Computed values

Formula & Symmetry & Theory & Remark & Alloy formation enthalpy from the P21/m parent compounds PtSeTe and GeSeTe [meV per atom] \\
\hline
monoclinic Ge1 Pt3 Se4 Te4 & Cm & LDA & doubtful: it includes the strain energy of another functional's geometry & -22.49 \\